Simulation summary

Na$_2$ClF in #123 was studied in r²SCAN (remark: doubtful: it includes the strain energy of another functional's geometry), where its energy of mixing from NaCl and NaF in the Fm-3m structure equals 148.3 meV/atom.